* rhombohedral Ga₂V₅C₃ (space group R-3m, #166), (01-18) facet: DFT (PBEsol) work function 3.86 eV
* orthorhombic PbY₄S₂ (space group Cmcm, #63), (130) facet: r2SCAN meta-GGA work function 3.28 eV
* La6Sn3N2 (space group I4/mmm), (001) surface: r2SCAN meta-GGA work function 2.86 eV
* tetragonal Ti₂Si (space group I4/mcm, #140), (001) facet: DFT (PBEsol) work function 4.48 eV
* Ti2TaTl (space group Cmcm), (110) surface: r2SCAN meta-GGA work function 4.15 eV
* Ba4ZnO (space group Cmcm), (110) surface: r2SCAN meta-GGA work function 2.43 eV
* cubic Ti₄As₃ (space group I-43d, #220), (100) facet: r2SCAN meta-GGA work function 4.17 eV
* hexagonal Au₂Pt₃Ba (space group P6/mmm, #191), (10-10) facet: r2SCAN meta-GGA work function 2.77 eV